Compound, Symmetry, System, Functional, Remark, Result
F₂O₆P₂Ti, P3̄, "atomically thin sheet, thickness of 2 layers", HSE06+D3, -, computed Eg (direct) 4.893 eV
Y4SnTe4, C2/m, -, r²SCAN+SOC, doubtful: it includes the strain energy of another functional's geometry, formation energy -1.53 eV atom⁻¹
CdSe₂Zn, Pmn2₁, -, Stillinger-Weber (force field), -, G_VRH 30.41 GPa; VRH Young's modulus 78.13 GPa; polycrystalline Poisson's ratio ν (Hill average) 0.284; longitudinal sound velocity vl (polycrystalline) 4.264 km/s; transverse elastic wave velocity in the polycrystal 2.341 km/s; Debye temperature from elastic wave velocities 265.3 K
Ba₂NiO₄, I4/mmm, "(001) surface plane, thickness t = 12.9 Å", DFT-HSE06, doubtful: it includes the strain energy of another functional's geometry, surface energy 0.29 J m-2
Hf3ZrPd2, P4mm, "neutral Zr-on-Hf antisite (next to 9 Hf and 5 Pd), 24-atom cell", DFT-PBEsol, -, DOS within ~0.4 eV of EF 0.667 states/eV per atom
GeTe₃Ti, -, "iodine dopant on a tellurium site (ITe) in a sheet, site fraction 1/24", DFT-r2SCAN, "doubtful: the cells may be in different spin or electronic states, so their differences needn't come from the stated change", lattice constant a 6.940 Å; relative change in area per atom -0.502 %
BiGaMg₂N₄, Pmc2₁, -, GLLB-SC, -, conduction-band effective mass 0.14 m0
YRuZn4, F-43m, "neutral Y vacancy, 24-atom cell, from the pure elements", SOGGA11, -, ΔEf 4.01 eV
BaSr2Pd, Cmcm, "(001) surface, 20.7 Å film", DFT-HSE06, -, DOS within ~0.2 eV of EF 0.589 states/eV per atom
InMgNiRh, F4̄3m, "(110) surface plane, thickness t = 4.4 Å", DFT-HSE06, -, work function Φ 3.89 eV
CrNbRuTa, P4mm, "(110) surface plane, thickness t = 4.4 Å", PBEsol+SOC, -, DOS within ~0.2 eV of EF 1.216 states/eV per atom; largest on-site spin moment 1.442 μ_B; largest absolute orbital contribution to an atom's magnetic moment 0.036 μ_B
Cu₂Ga₂SeTe₃, C2, "lead dopant on a gallium site (PbGa), site fraction 1/8", SevenNet-0 (machine-learned potential), -, substitutional energy 0.73 eV
Al₃Cu₂Ta₃, P3m1, -, HISS, -, DOS within ~0.2 eV of EF 0.287 states/eV per atom
Bi₂Cs₂HgRb₂, R3̄m, "(112̄0) surface plane, thickness t = 9.5 Å", DFT-HSE06, -, computed electronic band gap 0.64 eV
K₂Mg₂O₇Si₂, P3̄1m, -, DFT-HSE06, -, computed widest DOS gap near the Fermi level EF 7.057 eV; computed occupied-unoccupied gap 7.057 eV
Ca4CuNi3Si8, C2/m, -, DFT-r2SCAN, -, DOS within ~0.4 eV of EF 0.286 states/eV per atom; mixing enthalpy with respect to P63/mmc CaNiSi₂ and P63/mmc CaCuSi₂ -5.761 meV atom⁻¹
MgBe2P2, P-3m1, "(11-20) surface, 7.3 Å film", LAK, -, conduction band minimum below the vacuum level 3.46 eV
CuCdAlS3, Cm, "(010) surface, 5.7 Å film", DFT-r2SCAN, -, surface energy 0.56 J m-2
ScSiTi, P4/nmm, -, DFT-r2SCAN, -, lattice constant a 3.887 Å; cell length c 7.216 Å; calculated density 3.682 g cm⁻³; ⟨dNN⟩ 2.732 Å; average distance from Si to its 9 nearest neighbors 2.767 Å
InSnZn, F4̄3m, "(110) surface plane, thickness t = 18.6 Å", DFT-HSE06, -, DOS within ~0.2 eV of EF 0.404 states/eV per atom
SrZn2GaPb, Fmm2, -, PET-OMAD-S (machine-learned potential), -, V/N 22.6 A^3/atom
Sc₂SeTe, R3̄m, "neutral tellurium vacancy (VTe), 28-atom cell, μi = μi(pure element)", DFT-HSE06, doubtful: it includes the strain energy of another functional's geometry, ΔEf 3.61 eV
AgCsKSb, P2₁/m, "germanium dopant on an antimony site (GeSb), site fraction 1/8", DFT-r2SCAN, -, substitutional energy 1.83 eV
Ag₄Bi₃Li₂Rb₆Sb, Cm, -, MACE-MPA-0 (machine-learned potential), doubtful: it relaxed to a cell whose proportions differ from the given one's by over 8%, V/N 36.9 A^3/atom